| Crystal | Space group | Case | Theory | Remark | Result |
|---|---|---|---|---|---|
| GaInNAs | #6 | - | r²SCAN | - | formation energy from the elements -0.11 eV per atom |
| Ni2SSe2 | R-3m | - | DFT-LDA | - | average volume per atom 15.3 Å³/atom |
| RhRu$_{2}$Fe | #119 | - | SevenNet-l3i5 (machine-learned potential) | not the ground state | formation energy from the elements 0.17 eV per atom |
| ordered Mg$_{1.5}$Zn$_{0.5}$SnO$_{3}$ | #99 | at 6 GPa | r2SCAN+D3(BJ) | - | average electron effective mass 0.62 m_e |
| Ga$_{4}$Li$_{3}$NiCa$_{2}$ | #115 | - | r2SCAN+rVV10 | - | average volume per atom 18.5 Å³/atom |
| Ga$_{2}$V$_{6}$C | #139 | -0.75% biaxial strain parallel to (100) | BEEF-vdW | - | calculated band gap 0.00 eV |
| FeMnYSi$_{2}$ | #22 | ordered I$\bar{4}$m2 structure | r²SCAN | - | density of states N(E) averaged over approximately E$_{F}$ ± 0.4 eV 0.418 states/eV per atom; spin polarization P close to the Fermi level -14.71 %; largest single-site spin moment (m$_{max}$) 2.717 μ_B |
| NiRb$_{2}$H$_{4}$ | #139 | - | GGA-PBEsol | - | formation energy from the elements -0.19 eV per atom |
| Bi$_{2}$CuK$_{4}$Rb | #166 | - | PBEsol+D3 | - | formation energy from the elements -0.31 eV per atom |
| HfTi3O8 | Cm | -2% biaxial strain in the (001) plane | GGA-PBEsol | - | average volume per atom 11.8 Å³/atom |
| Nb2Mn | I4/mmm | - | r²SCAN | - | mass per unit volume 8.552 g cm⁻³; mean nearest-neighbour (NN) spacing 2.664 Å; a-axis lattice constant 3.108 Å; unit-cell edge length c 9.676 Å; mean distance d$_{avg}$ of the 14 nearest atoms from the Nb site 2.919 Å |
| Hf$_{2}$Ge | #140 | uniaxially strained by -3% along [110] | r²SCAN | - | average volume per atom 18.9 Å³/atom |
| LuC$_{2}$ | #15 | lattice fixed to that of GdC$_{2}$ | HSE12s | - | density of states N(E) averaged over approximately E$_{F}$ ± 0.2 eV 0.246 states/eV per atom |
| Ni$_{3}$Sb | #194 | at 5 GPa | GGA-PBEsol | - | density of states N(E) averaged over approximately E$_{F}$ ± 0.2 eV 0.746 states/eV per atom |
| AlCu$_{4}$ | #198 | +1% biaxial strain parallel to (001) | EAM (force field) | - | elastic strain energy 1.396 meV atom⁻¹; half-trace of the in-plane stress tensor (compression negative) 1.728 GPa |
| BiTlLiK | #160 | - | GGA-PBEsol | - | mass per unit volume 5.869 g cm⁻³; mean nearest-neighbour (NN) spacing 3.099 Å; a-axis lattice constant 4.834 Å; unit-cell edge length c 19.27 Å; mean distance d$_{avg}$ of the 3 nearest atoms from the Bi site 2.796 Å |
| PbH$_{3}$Cl | #36 | - | r2SCAN+D3(BJ) | - | average electron effective mass 0.42 m_e |
| PbCdTl$_{2}$S$_{4}$ | #121 | - | GGA-PBEsol | - | minimum optical phonon frequency ω$_{min}$ at the Γ point (imaginary modes negative) 16.93 cm⁻¹ |
| W2Ru5Co | Amm2 | - | MACE-MPA-0 (machine-learned potential) | - | average volume per atom 14.0 Å³/atom |
| RuPd3Ge2Si2 | P4mm | - | r²SCAN | - | density of states N(E) averaged over approximately E$_{F}$ ± 0.2 eV 0.183 states/eV per atom; spin polarization P close to the Fermi level 16.60 %; largest single-site spin moment (m$_{max}$) 0.598 μ_B |
| ordered Hf$_{2}$Fe$_{2}$AuRhAl$_{0.5}$In$_{1.5}$ | #42 | - | HSE | - | density of states N(E) averaged over approximately E$_{F}$ ± 0.4 eV 0.217 states/eV per atom; spin polarization P close to the Fermi level 42.66 %; largest single-site spin moment (m$_{max}$) 2.924 μ_B |
| CoAu$_{5}$ | #65 | NSP calculation | GGA-PBEsol | doubtful | energy difference ΔE relative to the calculation started from ferromagnetic (FM) order 242.9 meV per Co atom |
| Zn$_{2}$Co$_{3}$Si | #164 | - | GGA-PBEsol | - | calculated band gap 0.00 eV |
| ordered Cd$_{0.75}$Zn$_{0.25}$S$_{0.5}$Te$_{0.5}$ | #160 | +0.5% biaxial strain parallel to (0001) | r²SCAN | - | average volume per atom 28.6 Å³/atom |